Computed values

compound  symmetry  system  functional  remark  result
Ca2RhZnO6  C2/m, No. 12  -  DFT-r2SCAN  -  largest atomic spin magnetic moment 1.483 Bohr magnetons; median energy of optical transitions 1.179 eV
Pb2ScNbO6  C2/m, No. 12  -  MACE-MPA-0 (machine-learned potential)  -  compression modulus 152 GPa
Ba2In2O5  Ima2, No. 46  +1% biaxial strain in (001), no Poisson relaxation  DFT-PBEsol  doubtful  hole effective mass (harmonic mean over directions) 0.722 m₀
La4SnPbO10  P2/m, No. 10  -  DFT-PBEsol  -  hole effective mass (harmonic mean over directions) 1.797 m₀
Ag8CuIn3  P3m1, No. 156  -  HISS  -  volume per atom 19.0 A^3/atom
Ge2SnS2Te  P-3m1, No. 164  -  DFT-HSE06  -  calculated energy gap 0.23 eV
Ir2Co5  R-3m  +1.5% biaxial strain in the (0001) plane  DFT-PBEsol  -  magnetic moment per atom 1.25 μB/atom
K2H4SnS2O10  P-1, No. 2  -  M06-SX  -  calculated energy gap 4.95 eV
La2NiCuGe2  P-6m2  +2% biaxial strain in the (0001) plane  DFT-PBEsol  -  average DOS within approximately ±0.2 eV of the Fermi level 0.906 states/eV per atom; average of the two in-plane principal stresses (tension taken as positive) 2.594 GPa
LiLa2RuO6  C2/m, No. 12  -2.4% (001) biaxial strain  DFT-HSE06  -  longest La bond length in the first coordination shell 2.483 Å; (001) out-of-plane strain 1.702 %
Nb5Te4  I4/m, No. 87  ε_[001] = +3%, uniaxial  DFT-PBEsol  -  average DOS within approximately ±0.2 eV of the Fermi level 0.625 states/eV per atom; tension-positive uniaxial stress 2.888 GPa
Co2In  P6_3/mmc, No. 194  -  DFT (LDA)  -  average DOS within approximately ±0.2 eV of the Fermi level 2.048 states/eV per atom; spin polarization ratio near the Fermi energy -70.32 %; largest atomic spin magnetic moment 1.489 Bohr magnetons
WTi2S6  P-6m2, No. 187  cell parameters taken from WMo2S6  BEEF-vdW  doubtful: the gap is so narrow that the bands may be crossed or inverted  calculated smallest valence-to-conduction band gap at the same k-point 0.843 eV
TiRuRhTl  F-43m, No. 216  cell parameters taken from TiRuRhAl  LDA (VWN)  -  average DOS within approximately ±0.2 eV of the Fermi level 0.158 states/eV per atom; avg. Fermi velocity v_F 3.834 10⁵ m/s
Tl2MgBr2Cl2  I4/mmm, No. 139  -  DFT-r2SCAN  -  volume per atom 29.4 A^3/atom
SiS2  I4/mcm, No. 140  -  rev-vdW-DF2  -  calculated smallest valence-to-conduction band gap at the same k-point 2.475 eV